Calculated properties

3C-SiC [F-43m, No. 216], silicon-site tungsten, N_defect = 1e20 cm^-3, charge state +2, free-carrier scattering omitted | HSE06 (partly with r²SCAN force constants) + T-matrix and Boltzmann transport (remark: the same calculation in r2SCAN missed its lab check on dopants that give free carriers; from a small supercell, whose images affect the defect strongly) | average defect scattering rate of 2 THz phonons from mass contrast alone: 3.2 ns⁻¹ | average defect scattering rate of 3 THz phonons from mass contrast alone: 39 ns⁻¹ | average defect scattering rate of 4 THz phonons from mass contrast alone: 600 ns⁻¹ | average defect scattering rate of 6 THz phonons from mass contrast alone: 140 ns⁻¹ | average defect scattering rate of 8 THz phonons from mass contrast alone: 67 ns⁻¹ | average defect scattering rate of 12 THz phonons from mass contrast alone: 63 ns⁻¹